crystal; space group; functional; net magnetization [μ_B/atom]
Mn2HfSe4; P4122, No. 91; r2SCAN meta-GGA; 0.0